Compound & Space group & Case & Method & Remark & Result \\
\hline
Ga$_{2}$AgLiS$_{4}$ & I$\bar{4}$2m & -1.2% biaxial strain parallel to (001) & HSE06 & - & calculated band-gap energy 2.6 eV \\
CuNiLa$_{2}$C & P4/mmm & at the lattice parameters of La$_{2}$NiZnC & PBEsol & - & product of resistivity and electron mean free path in the ab plane 17.51 10⁻¹⁶ Ω m²; ρλ along the c-axis 6.848 10⁻¹⁶ Ω m² \\
Zn$_{5}$Be$_{2}$S$_{5}$Te$_{2}$ & R3m & - & r²SCAN & - & mean atomic volume 21 Å³/atom \\
Cs2AsNO6 & Pmm2 & - & DD-RSH-CAM & - & calculated band-gap energy 7.8 eV \\
HfMnH$_{6}$ & R$\bar{3}$m & - & HSE06 & without LO-TO splitting & highest optical phonon frequency at Γ 2018 cm⁻¹ \\
MoNi3 & P63/mmc & - & HSE06 & - & calculated band-gap energy 0.0 eV \\
GaCuTeS & Cc & - & r²SCAN & - & enthalpy of formation -0.5 eV/atom \\
ZnAu$_{2}$Mg$_{3}$ & P4/mmm & - & r²SCAN & - & D(E) averaged from about 0.2 eV below to about 0.2 eV above E$_{F}$ 0.262 states/eV per atom; direction-averaged Drude plasma frequency 7.858 eV; Drude plasma frequency for light polarized in the basal plane 8.140 eV; intraband plasma energy for polarisation parallel to the c axis 7.261 eV; mean ρ$_{0}$ × λ over crystal directions 10.22 10⁻¹⁶ Ω m²; product of resistivity and electron mean free path in the ab plane 9.733 10⁻¹⁶ Ω m² \\
Ga$_{4}$In$_{2}$P$_{3}$Sb$_{3}$ & P3m1 & - & PBEsol & without LO-TO splitting & highest optical phonon frequency at Γ 348 cm⁻¹ \\
CuSnP & P$\bar{6}$2m & - & PET-OMAD-S (machine-learned potential) & - & enthalpy of formation 0.1 eV/atom \\
V6WMo & P4/mmm & - & r²SCAN & - & mean atomic volume 14 Å³/atom \\
CsIBr$_{6}$ & R$\bar{3}$m & - & r2SCAN+D3(BJ)-ATM & - & mean atomic volume 37 Å³/atom \\